We ran transition-state theory on rev-vdW-DF2//r²SCAN+rVV10 (no better than guessing on published processes) on the initial uptake of Ge2H6 with no inhibitor on bare Si(100), with buckled dimers (p(2×2)) versus methylated amorphous SiO2 (a model of SiOCH), with 2.8 Si-CH3 and 1.4 OH per nm² (precursor at 10 Pa) (remark: this method missed its lab check on sticking probabilities; first steps on ideal surfaces, not a film's selectivity; one patch of a glass that a learned potential made; the slab may have a lower form; this approach missed its lab check on selectivity) and found that its rate of uptake on bare silicon normalised to that on SiOCH (log10 of the ratio, 400 °C) is 14.7 and its rate of uptake on bare silicon normalised to that on SiOCH (log10 of the ratio, 500 °C) is 12.2.